At the harmonic transition-state theory on optB88-vdW//rev-vdW-DF2 level, the detachment of the hexafluoroacetylacetonato ligand from Ru(hfac)(CO) to form Ru(CO) on Ru(0001) (reactant and both products adsorbed) (hfac: hexafluoroacetylacetonate) (remark: the same calculation in rev-vdW-DF2 missed its lab check on barriers; the saddle has no imaginary mode on a rigid slab) shows a log10 k_fwd (s⁻¹) at 200 °C of 5.8, a log10 k_fwd (s⁻¹) at 300 °C of 7.1, a log10 k_fwd (s⁻¹) at 400 °C of 7.9 and a common logarithm of the rate constant of the back reaction in s⁻¹ per site, at 300 °C and unit coverages of 8.7.
According to LAK on r²SCAN geometries, an O atom (bonded to 1 In and 3 Zn; 2.76 Å from the defect) at interstitial H (charge +1; as a hydroxyl; nearest metals Zn at 2.4 Å, Zn at 2.5 Å, Zn at 2.6 Å, In at 2.7 Å and Zn at 2.9 Å) in amorphous InGaZnO4 (remark: such values missed their lab check; a learned potential made the glass; includes a lasting rearrangement of the glass) has a ¹⁷O quadrupole coupling constant (C_Q) of 2.17 MHz.
According to optB88-vdW//rev-vdW-DF2, the reaction CH2OH* → CHOH* + H* on Al-terminated RuAl(100) (remark: not checked against measurements) has a ΔE of reaction with adsorbates at infinite separation of 1.11 eV.
According to optB88-vdW//r²SCAN+rVV10, the reaction MoOCl4 → MoOCl3* + Cl* at a full inhibitor layer of bis(dimethylamino)dimethylsilane (bound by SiMe2(NMe2)2 → SiC4H12N* + C2H6N*; 1.3 per nm²) on bare W(110) (1.48 nm² cell) (remark: not checked against measurements; from a constrained structure, not a true saddle) has a transition-state energy referenced to the reactants at infinite separation of -4.10 eV.